Simulation summary

| formula | case | theory | remark | maximum E$_{recoil}$ over all O atoms of the slab [eV] | maximum E$_{recoil}$ over all Si atoms of the slab [eV] | maximum E$_{recoil}$ over all C atoms of the slab [eV] | maximum E$_{recoil}$ over all H atoms of the slab [eV] |
|---|---|---|---|---|---|---|---|
| a-SiO$_2$ bearing 4.1 Si–CH$_3$ groups per nm² | one impact of a neutral 25 eV Xe atom, incident along the normal, on a line that passes 0.98 Å from H 1.2 Å above the top and 1.54 Å from H 1.4 Å above the top, slab at 0 K | r2SCAN molecular dynamics | the total energy wasn't well conserved; one trajectory, not a mean; a learned potential made the glass | 0.71 | 1.33 | 1.68 | 0.44 |